Simulation summary

wurtzite GaN (space group P63mc), B on Ga's site next to interstitial N, charge +2, spin 1/2, about Cs symmetry, nucleus: N with 1 B at 1.46 Å and 3 Ga at 1.94 to 2.07 Å, 2.41 Å from the atom with the most spin / HSE06 / principal ¹⁴N hyperfine value (smallest in size) 4.59 MHz / principal ¹⁴N hyperfine value (middle in size) 4.61 MHz / principal ¹⁴N hyperfine value (largest in size) 8.64 MHz / core-polarization part of the isotropic ¹⁴N hyperfine coupling -1.13 MHz
wurtzite AlN (space group P63mc), O on N's site next to a vacancy of N, charge +1, spin 1/2, about Cs symmetry, nucleus: N with 4 Al at 1.87 to 1.90 Å, 3.68 Å from the atom with the most spin, mean of 2 alike / HSE06 / principal ¹⁴N hyperfine value (smallest in size) 7.08 MHz / principal ¹⁴N hyperfine value (middle in size) 7.16 MHz / principal ¹⁴N hyperfine value (largest in size) 10.7 MHz / core-polarization part of the isotropic ¹⁴N hyperfine coupling -0.96 MHz
β-Si3N4, O–vacancy defect pair (O(N)–Va(N)), charge +1, spin 1/2, on the N site with 3 Si at a mean 1.73 Å and the N site with 3 Si at a mean 1.74 Å, about Cs symmetry, nucleus: N with 3 Si at 1.72 to 1.74 Å, 3.52 Å from the atom with the most spin, mean of 2 alike / HSE06 (remark: this charge is never the stable one) / principal ¹⁴N hyperfine value (smallest in size) 7.78 MHz / principal ¹⁴N hyperfine value (middle in size) 7.87 MHz / principal ¹⁴N hyperfine value (largest in size) 13.9 MHz / core-polarization part of the isotropic ¹⁴N hyperfine coupling -1.78 MHz
sinoite (Si2N2O), B–H defect pair (B(Si)–H(i)), charge +1, spin 1/2, about C1 symmetry, nucleus: N with 1 B at 1.52 Å and 2 Si at 1.73 to 1.74 Å, 2.57 Å from the atom with the most spin / HSE06 / principal ¹⁴N hyperfine value (smallest in size) -0.54 MHz / principal ¹⁴N hyperfine value (middle in size) -0.85 MHz / principal ¹⁴N hyperfine value (largest in size) 11.9 MHz / core-polarization part of the isotropic ¹⁴N hyperfine coupling -4.14 MHz
diamond cubic Si (space group Fd-3m), Ge on Si's site next to interstitial N, charge 0, spin 1/2, about Cs symmetry, nucleus: N with 3 Si at 1.73 to 1.77 Å, part of the defect, 1.73 Å from the atom with the most spin / HSE06 (remark: rough, as it's sensitive to the k-mesh) / principal ¹⁴N hyperfine value (smallest in size) 4.21 MHz / principal ¹⁴N hyperfine value (middle in size) 4.42 MHz / principal ¹⁴N hyperfine value (largest in size) 7.55 MHz / core-polarization part of the isotropic ¹⁴N hyperfine coupling -0.66 MHz
α-quartz SiO2, N–Cu defect pair (N(O)–Cu(i)), charge -1, spin 1/2, about C1 symmetry, nucleus: N with 2 Si at 1.64 Å and 1 Cu at 1.90 Å, part of the defect, 1.9 Å from the atom with the most spin / HSE06 (remark: this charge is never the stable one) / principal ¹⁴N hyperfine value (smallest in size) 11.2 MHz / principal ¹⁴N hyperfine value (middle in size) 11.3 MHz / principal ¹⁴N hyperfine value (largest in size) 16.3 MHz / core-polarization part of the isotropic ¹⁴N hyperfine coupling -1.23 MHz
4H-SiC, N–O defect pair (N(i)–O(i)), 4H polytype, charge +2, spin 1/2, about Cs symmetry, nucleus: N with 2 C at 1.39 to 1.43 Å and 1 Si at 1.68 Å, part of the defect and with the most spin / HSE06 / principal ¹⁴N hyperfine value (smallest in size) -1.91 MHz / principal ¹⁴N hyperfine value (middle in size) -2.08 MHz / principal ¹⁴N hyperfine value (largest in size) 60.9 MHz / core-polarization part of the isotropic ¹⁴N hyperfine coupling -21.2 MHz
BN (space group F-43m, cubic), vacant N site, charge 0, spin 1/2, about D2d symmetry, nucleus: N with 4 B at 1.56 Å, 3.89 Å from the atom with the most spin, mean of 8 alike / HSE06 / principal ¹⁴N hyperfine value (smallest in size) 0.76 MHz / principal ¹⁴N hyperfine value (middle in size) 0.80 MHz / principal ¹⁴N hyperfine value (largest in size) 1.27 MHz / core-polarization part of the isotropic ¹⁴N hyperfine coupling -0.11 MHz
HfSiO4 (space group I41/amd), N on O's site, charge 0, spin 1/2, about Cs symmetry, nucleus: N with 1 Si at 1.71 Å and 2 Hf at 2.16 to 2.27 Å, part of the defect and with the most spin / HSE06 / principal ¹⁴N hyperfine value (smallest in size) -16.4 MHz / principal ¹⁴N hyperfine value (middle in size) -17.7 MHz / principal ¹⁴N hyperfine value (largest in size) 98.6 MHz / core-polarization part of the isotropic ¹⁴N hyperfine coupling -38.2 MHz